Task: estimate the DFT-HSE06 result for an added Sb atom (bonded to 3 N at 2.00 to 2.07 Å; 6.7 Å into the amorphous Si3N4 from the interface) at a Si dangling bond (backed by three N) with Sb in place of the Si (charge +1; spin moment 1 μB; 6.7 Å into the amorphous Si3N4 from the interface) in a stack of SiO2-on-Si3N4 structure (remark: one small model of the interface).
Answer: intrinsic-atomic-orbital (IAO) charge of Sb (ground state) 1.47 e